First-principles data

DD-PBE0 on HSE06 geometries gives the Ge–O complex (Ge_Al–O_N) in aluminum nitride (charge +1, spin 1/2, about Cs symmetry, nucleus: Al with 4 N at 1.87 to 1.90 Å, 3.09 Å from the atom with the most spin, mean of 2 alike) (remark: this charge is never the stable one; the sign means little, as η is near 1) a ²⁷Al C_Q of -3.06 MHz.